Within r²SCAN+rVV10, orthorhombic BeCN2 [Cmc2_1, #36] is found to have a net magnetization of 0.00 μ_B/atom.

monoclinic TiHf2O6 [P2_1/c, #14] was studied in DFT-PBE, where its net magnetization equals 0.00 μ_B/atom.

Within DFT-r2SCAN, monoclinic Be2LaH7 [Pc, #7] is found to have a net magnetization of 0.00 μ_B/atom.

trigonal ZrNI [P-3m1, #164] was studied in r²SCAN+rVV10, where its net magnetization equals 0.00 μ_B/atom.

Within DFT-r2SCAN, orthorhombic Ba5Bi2O11 [Amm2, #38] is found to have a net magnetization of 0.00 μ_B/atom.

Within HSEsol, tetragonal Ag2RbPS4 [I-42m, #121] is found to have a net magnetization of 0.00 μ_B/atom.

Within r²SCAN+U, monoclinic CrPdCl6 [C2, #5] is found to have a net magnetization of 0.00 μ_B/atom.

Within vdW-DF3-opt2, K2O [R-3m] is found to have a net magnetization of 0.00 μ_B/atom.

rhombohedral Li6PN [R-3m, #166] was studied in r²SCAN+rVV10, where its net magnetization equals 0.00 μ_B/atom.

When FeBiO3 (perovskite) is measured, the saturation moment per atom is 0.01 μB (in a saturating field, 5 K, weak ferromagnetism of canted antiferromagnet, epitaxial film, SQUID magnetometry). Within DFT-r2SCAN, monoclinic FeBiO3 [C2/c, #15] is found to have a net magnetization of 0.00 μ_B/atom.

orthorhombic AlCdPS [Pmn2_1, #31] was studied in r²SCANh, where its net magnetization equals 0.00 μ_B/atom.

Within DFT-r2SCAN, Cs3NiCoO5 [P3m1] (remark: the magnetic order is undecided) is found to have a net magnetization of 0.20 μ_B/atom.